1. La4C4SO3 [Cm]: PBEsol G_VRH 14.28 GPa, VRH Young's modulus 39.64 GPa, Γ-point frequency of the computational cell's topmost phonon branch 1870 cm⁻¹, Poisson's ratio from the Hill-averaged bulk and shear moduli 0.388, longitudinal wave velocity of the polycrystalline aggregate 3.902 km s⁻¹, polycrystalline shear wave velocity 1.669 km s⁻¹
2. ZrCuZn2 [F-43m]: PET-OMAD-S (machine-learned potential) G_VRH 36.17 GPa, VRH Young's modulus 98.31 GPa, elastic constant C11 147.6 GPa, elastic constant C12 100.3 GPa, elastic constant C44 48.14 GPa, Poisson's ratio from the Hill-averaged bulk and shear moduli 0.359
3. Y3PdAg2 [P-3m1]: PET-OMAD-S (machine-learned potential) G_VRH 29.73 GPa, VRH Young's modulus 79.17 GPa, elastic constant C11 120.6 GPa, elastic constant C12 61.66 GPa, elastic constant C13 53.17 GPa, elastic constant C33 127.2 GPa
4. La2PdIrIn4 [Amm2]: MACE-MPA-0 (machine-learned potential) G_VRH 24.86 GPa, VRH Young's modulus 66.74 GPa, Γ-point frequency of the computational cell's topmost phonon branch 141.5 cm⁻¹, mixing energy relative to LaIrIn2 and LaPdIn2 in the Cmcm structure 1.990 meV/atom, Poisson's ratio from the Hill-averaged bulk and shear moduli 0.342, longitudinal wave velocity of the polycrystalline aggregate 3.403 km s⁻¹
5. ordered Cd0.2Zn0.8Te [R3m]: PET-OMAD-S (machine-learned potential) G_VRH 20.64 GPa, VRH Young's modulus 53.92 GPa, elastic constant C11 77.23 GPa, elastic constant C12 31.61 GPa, elastic constant C13 28.28 GPa, elastic constant C33 86.66 GPa
6. SrC2-II [C2/c]: PBEsol G_VRH 14.07 GPa, VRH Young's modulus 38.42 GPa, Poisson's ratio from the Hill-averaged bulk and shear moduli 0.365, longitudinal wave velocity of the polycrystalline aggregate 4.485 km s⁻¹, polycrystalline shear wave velocity 2.065 km s⁻¹
7. NiCu8 [I4/mmm]: PET-OMat-S (machine-learned potential) G_VRH 54.37 GPa, VRH Young's modulus 145.6 GPa, elastic constant C11 243.9 GPa, elastic constant C12 77.05 GPa, elastic constant C13 131.5 GPa, elastic constant C33 188.8 GPa
8. Sc2CuRh3Si4 [C222]: PET-OMat-S (machine-learned potential) G_VRH 59.53 GPa, VRH Young's modulus 157.6 GPa, Γ-point frequency of the computational cell's topmost phonon branch 489.2 cm⁻¹, mixing energy relative to ScRh2Si2 and ScCu2Si2 in the I4/mmm structure 25.36 meV/atom, Poisson's ratio from the Hill-averaged bulk and shear moduli 0.324, longitudinal wave velocity of the polycrystalline aggregate 6.086 km s⁻¹
9. Sc4SeS3Cl4 [Fmm2]: rVV10 G_VRH 20.79 GPa, VRH Young's modulus 51.71 GPa, Γ-point frequency of the computational cell's topmost phonon branch 327.5 cm⁻¹, mixing energy relative to ScSCl and ScSeCl in the Pmmn structure 4.018 meV/atom, Poisson's ratio from the Hill-averaged bulk and shear moduli 0.243
10. Li3InAl2S6 [I-4]: PET-MAD-S 1.6 (machine-learned potential) G_VRH 21.97 GPa, VRH Young's modulus 56.66 GPa, elastic constant C11 62.07 GPa, elastic constant C12 30.33 GPa, elastic constant C13 38.86 GPa, elastic constant C33 65.50 GPa
11. MgCdV2O7 [C2]: PET-OMAD-S (machine-learned potential) G_VRH 26.80 GPa, VRH Young's modulus 73.38 GPa, Γ-point frequency of the computational cell's topmost phonon branch 909.3 cm⁻¹, Poisson's ratio from the Hill-averaged bulk and shear moduli 0.369, longitudinal wave velocity of the polycrystalline aggregate 5.625 km s⁻¹, polycrystalline shear wave velocity 2.565 km s⁻¹
12. K2TlBiI4Br2 [P1]: MACE-MPA-0+D3(BJ) (machine-learned potential) G_VRH 3.75 GPa, VRH Young's modulus 10.36 GPa, Poisson's ratio from the Hill-averaged bulk and shear moduli 0.382, longitudinal wave velocity of the polycrystalline aggregate 2.108 km s⁻¹, polycrystalline shear wave velocity 0.921 km s⁻¹, ΘD (elastic) 88.01 K
13. Cs2PdTe2 [Immm]: PET-OMAD-S (machine-learned potential) G_VRH 7.42 GPa, VRH Young's modulus 19.93 GPa, Poisson's ratio from the Hill-averaged bulk and shear moduli 0.343, longitudinal wave velocity of the polycrystalline aggregate 2.353 km s⁻¹, polycrystalline shear wave velocity 1.149 km s⁻¹, ΘD (elastic) 115.2 K
14. rock-salt ScAs [Fm-3m]: PET-OMAD-S (machine-learned potential) G_VRH 50.32 GPa, VRH Young's modulus 127.1 GPa, elastic constant C11 204.4 GPa, elastic constant C12 32.04 GPa, elastic constant C44 34.55 GPa, Γ-point frequency of the computational cell's topmost phonon branch 242.7 cm⁻¹
15. MgTiN2 [R-3m]: PBEsol G_VRH 164.8 GPa, VRH Young's modulus 393.6 GPa, elastic constant C11 484.0 GPa, elastic constant C12 105.1 GPa, elastic constant C13 81.91 GPa
16. ordered KMgP0.5As0.5 [P4mm]: PET-MAD-S 1.6 (machine-learned potential) G_VRH 21.96 GPa, VRH Young's modulus 53.19 GPa, elastic constant C11 76.91 GPa, elastic constant C12 5.65 GPa, elastic constant C13 17.57 GPa, elastic constant C33 44.88 GPa